Calculated properties

## NbRh, (101)-oriented film, approx. thickness 11 Å, Zr instead of the outermost Nb
hybrid DFT (HSE06) results
calculated electronic band gap: 0.00 eV

## triclinic CuTaVO6 in P1
DFT (r2SCAN) results
remark: not the ground state; doubtful: it includes the strain energy of another functional's geometry
E_f: -2.27 eV per atom

## CaGa2Sn in Pnma, (001) surface, 11.3 Å film
hybrid DFT (HSE06) results
remark: doubtful: it includes the strain energy of another functional's geometry
surface energy σ: 0.53 J/m²

## tetragonal Ba3Fe2O5Te in P4/mmm, V_O× center (site 1 of 2), cell size N_atoms = 33
DFT (r2SCAN) results
remark: not the ground state
mean radial displacement of the defect's first coordination shell (positive outward): 0.151 angstrom
displacement d_max of the most displaced host atom: 0.151 angstrom

## ScHf4In5 in P4/mmm, neutral Hf-on-In antisite (site 3 of 3), 40-atom cell, from the pure elements
DFT (PBEsol) results
E_f: 0.27 eV

## trigonal NdAlSi2 in P-3m1
hybrid DFT (HSE06) results
mean density of states in a window of roughly ±0.4 eV centred on EF: 0.274 states/eV per atom
electron spin polarization in an energy window around EF: 5.17 %
maximum local spin moment: 3.045 μ_B

## orthorhombic Ni2AlSi3 in C222_1
hybrid DFT (HSE06) results
E_f: -0.46 eV per atom

## rhombohedral Pt2CuIn4 in R-3m, (11-20) face, 10.7 Å thick
DFT (r2SCAN) results
work function: 4.35 eV